{"compound": "Mg₂CdTe₃", "space_group": "No. 9", "system": "I_{Te} (site 1 of 3), substitution level 1/18", "method": "HSE06", "calculated widest DOS gap near the Fermi level E_F [eV]": 2.497, "calculated E_LUMO − E_HOMO [eV]": 0.000}
{"compound": "CaPtPdGa₅", "space_group": "No. 44", "method": "SevenNet-l3i5 (machine-learned potential)", "bulk elastic modulus [GPa]": 70}
{"compound": "MgCuO₂", "space_group": "No. 67", "system": "Ag_{Cu}, substitution level 1/8", "method": "PET-MAD-S 1.6 (machine-learned potential)", "substitutional energy [eV]": 1.49}
{"compound": "Sc₅Co₄Cu(110)", "space_group": "No. 123", "system": "film 4.3 angstroms in thickness", "method": "HSE06", "remark": "doubtful: it includes the strain energy of another functional's geometry", "surface energy per unit area [J/m^2]": 1.77}
{"compound": "ordered Hf₁.₅Zr₀.₅MoSi₂", "space_group": "No. 38", "method": "PET-MAD-S 1.6 (machine-learned potential)", "G_H [GPa]": 120.0, "Hill-averaged Young's modulus [GPa]": 287.8, "max. Γ phonon freq. (computed cell) [cm-1]": 446.6, "ΔE_mix vs. P4/mbm Hf₂MoSi₂ and P4/mbm Zr₂MoSi₂ [meV per atom]": -0.695, "ν_H": 0.199, "longitudinal sound speed in the polycrystalline material [km s⁻¹]": 5.864}
{"compound": "GeS₂", "space_group": "No. 43", "system": "Li_{Ge} (site 1 of 2), substitution level 1/12", "method": "N12", "remark": "doubtful: it includes the strain energy of another functional's geometry", "substitutional energy [eV]": 2.08}
{"compound": "ordered CdSe₀.₂₅Te₀.₇₅", "space_group": "No. 6", "system": "neutral Cd_{Te} (site 4 of 6), periodic cell with 32 atoms", "method": "HSE06", "calculated widest DOS gap near the Fermi level E_F [eV]": 0.473, "calculated E_LUMO − E_HOMO [eV]": 0.473}
{"compound": "Sr₂AuCu", "space_group": "No. 11", "system": "La_{Sr} (next to 3 Au and 4 Cu), substitution level 1/16", "method": "BEEF-vdW", "remark": "doubtful: it includes the strain energy of another functional's geometry", "substitutional energy [eV]": 0.08}
{"compound": "Zn₃AsPO₈", "space_group": "No. 1", "method": "SCAN+rVV10", "hole eff. mass (directional harmonic avg.) [m_e]": 2.059}
{"compound": "Al2In2SbTe3", "space_group": "Imm2", "method": "r2SCAN", "V/N [A^3/atom]": 27.2}
{"compound": "tetragonal ZrO₂", "method": "GW (G0W0@r2SCAN)", "calculated widest DOS gap near the Fermi level E_F [eV]": 5.672, "calculated E_LUMO − E_HOMO [eV]": 5.672, "expt.": "band gap 5.8 eV (tetragonal)"}
{"compound": "Zr₄CoAg", "space_group": "No. 123", "system": "neutral Vac_{Ag}, pure-element reservoirs, 24-atom supercell", "method": "MACE-MPA-0 (machine-learned potential)", "formation enthalpy [eV]": 1.38}